Calculated properties

TM gives a Mo_V center in gamma-VH₂ (sublattice concentration 1/16) an average DOS within approximately ±0.4 eV of the Fermi level of 0.538 states/eV per atom.

r2SCAN meta-GGA gives FeCo11Ni3Cu3 (P3) (far pair) an average DOS within approximately ±0.4 eV of the Fermi level of 0.764 states/eV per atom, a spin polarisation near the Fermi level of -64.42 %, a total spin moment m_s of the cell of 48.42 Bohr magnetons, a maximum site-projected spin moment of 2.869 Bohr magnetons and a defect–defect interaction energy (negative if attractive) of -0.039 eV.

r²SCAN+SOC gives a V_Ti⁰ center (site 1 of 2) in rhombohedral As1 N1 Ti2 (R3m) (28-atom host supercell) an average DOS within approximately ±0.4 eV of the Fermi level of 0.430 states/eV per atom.

DFT-LDA predicts that LaTi7Ni4 (Imm2) (far pair) has an average DOS within approximately ±0.4 eV of the Fermi level of 1.503 states/eV per atom.

r2SCAN meta-GGA predicts that a V_Nb⁰ center in tetragonal Nb1 Si2 Ti2 (P4/mbm) (30-atom host supercell) has an average DOS within approximately ±0.4 eV of the Fermi level of 0.569 states/eV per atom.

optB88-vdW gives Y6FeSb2 (P-62m) an average DOS within approximately ±0.4 eV of the Fermi level of 1.057 states/eV per atom, a spin polarisation near the Fermi level of 4.68 % and a maximum site-projected spin moment of 1.250 Bohr magnetons.

HSE06 hybrid DFT predicts that a Seᵢ⁰ center in rhombohedral La1 Se5 Y4 (R3̄m) (30-atom host supercell) has an average DOS within approximately ±0.4 eV of the Fermi level of 0.377 states/eV per atom.

rVV10 predicts that a P_S center in tetragonal Cu2 O4 S2 Sb2 Y1 (I4/mmm) (sublattice concentration 1/8) has an average DOS within approximately ±0.4 eV of the Fermi level of 0.323 states/eV per atom.

MS0 gives a Mn_Sb center in rhombohedral S1 Sb3 Te4 Y8 (R3̄m) (sublattice concentration 1/6) an average DOS within approximately ±0.4 eV of the Fermi level of 0.421 states/eV per atom.

vdW-DF3-opt2 predicts that an Auᵢ⁰ center in monoclinic As1 Au1 Te4 (C2/m) (36-atom host supercell) has an average DOS within approximately ±0.4 eV of the Fermi level of 0.512 states/eV per atom.

DFT-LDA predicts that a Cd_In center in hexagonal In3 Mg2 Ni3 (P6₃/mcm) (sublattice concentration 1/12) has an average DOS within approximately ±0.4 eV of the Fermi level of 0.424 states/eV per atom.

r2SCAN meta-GGA gives tetragonal Fe3 Mn3 Ni1 Pt1 (P4mm) an average DOS within approximately ±0.4 eV of the Fermi level of 0.646 states/eV per atom, a spin polarisation near the Fermi level of -55.31 % and a maximum site-projected spin moment of 3.767 Bohr magnetons.

GGA-PBEsol predicts that tetragonal Ag1 Pd14 Sc1 (P4/mmm) has an average DOS within approximately ±0.4 eV of the Fermi level of 1.213 states/eV per atom.

r2SCAN meta-GGA gives monoclinic Pb1 Ru1 Si1 Y1 (P2₁/m) an average DOS within approximately ±0.4 eV of the Fermi level of 0.352 states/eV per atom.

HSE12 gives Y substituting for Nb (site 2 of 2) in NbSe2 (P63/mmc) (1 in 12) an average DOS within approximately ±0.4 eV of the Fermi level of 0.458 states/eV per atom.

r2SCAN meta-GGA predicts that tetragonal Ag2 Ca1 Si2 (I4/mmm) has an average DOS within approximately ±0.4 eV of the Fermi level of 0.278 states/eV per atom.

r2SCAN meta-GGA gives a V_Ti⁰ center (site 1 of 3) in orthorhombic N6 Nb1 Ti3 Zr2 (Pmm2) (48-atom host supercell) an average DOS within approximately ±0.4 eV of the Fermi level of 0.385 states/eV per atom.

HSE06 hybrid DFT gives Pb substituting for Ir in LaIrSiN (P4/nmm) (1 in 8) an average DOS within approximately ±0.4 eV of the Fermi level of 0.265 states/eV per atom.

GGA-PBEsol gives an Al_Ga center in cubic Cr1 Ga2 Ir1 (Fm3̄m) (sublattice concentration 1/16) an average DOS within approximately ±0.4 eV of the Fermi level of 0.654 states/eV per atom, a spin polarisation near the Fermi level of -32.50 %, a total spin moment m_s of the cell of 22.97 Bohr magnetons and a maximum site-projected spin moment of 2.771 Bohr magnetons.

r²SCAN+SOC gives a V_Zr⁰ center (15-fold site) in monoclinic Ga1 Sn2 Zr5 (C2/c) (32-atom host supercell) an average DOS within approximately ±0.4 eV of the Fermi level of 0.851 states/eV per atom.

HSE03 predicts that monoclinic Ir5 Mg1 Sc6 (C2/m) has an average DOS within approximately ±0.4 eV of the Fermi level of 0.300 states/eV per atom.

r2SCAN meta-GGA gives a neutral B interstitial in ZrMn2B2 (I4/mmm) (25-atom cell) an average DOS within approximately ±0.4 eV of the Fermi level of 0.561 states/eV per atom, a spin polarisation near the Fermi level of 30.03 %, a total spin moment m_s of the cell of 15.9 Bohr magnetons and a maximum site-projected spin moment of 1.854 Bohr magnetons.

r²SCAN-L predicts that Sr3CaAl8 (Cm) has an average DOS within approximately ±0.4 eV of the Fermi level of 0.490 states/eV per atom.

DFT-LDA gives orthorhombic Mo6 Nb5 Ti1 (Immm) an average DOS within approximately ±0.4 eV of the Fermi level of 0.879 states/eV per atom.

r2SCAN meta-GGA gives a Geᵢ⁰ center in orthorhombic Cu2 Ge3 Sr3 (Cmcm) (32-atom host supercell) an average DOS within approximately ±0.4 eV of the Fermi level of 0.464 states/eV per atom.

DFT-LDA predicts that tetragonal Mn1 Mo1 V2 (P4/mmm) has an average DOS within approximately ±0.4 eV of the Fermi level of 0.656 states/eV per atom.

TM gives a V_Ni⁰ center in cubic Mo7 Ni1 (Im3̄m) (32-atom host supercell) (remark: doubtful: the average over energy may be far from the value at the Fermi level itself, and can even change the other way) an average DOS within approximately ±0.4 eV of the Fermi level of 0.864 states/eV per atom.

AM05 predicts that a V_Hf⁰ center (site 2 of 2) in hexagonal Hf3 N4 Zr1 (P6̄m2) (32-atom host supercell) has an average DOS within approximately ±0.4 eV of the Fermi level of 0.254 states/eV per atom.

HSE06 hybrid DFT predicts that a V_Ru⁰ center in tetragonal Nb5 Ru1 (P4/mmm) (24-atom host supercell) has an average DOS within approximately ±0.4 eV of the Fermi level of 0.820 states/eV per atom.

GGA-PBEsol gives a P_O center (site 2 of 4) in monoclinic Ca1 O4 Y1 (Cm) (P doping level: 6.25%) an average DOS within approximately ±0.4 eV of the Fermi level of 0.532 states/eV per atom.

GGA-PBEsol gives rhombohedral Co3 Fe1 Mg2 (R3̄m) an average DOS within approximately ±0.4 eV of the Fermi level of 1.087 states/eV per atom, a spin polarisation near the Fermi level of -41.55 % and a maximum site-projected spin moment of 2.202 Bohr magnetons.

r2SCAN meta-GGA gives Zr substituting for Ca in CaPd2Sb (Pnma) (1 in 8) an average DOS within approximately ±0.4 eV of the Fermi level of 0.321 states/eV per atom.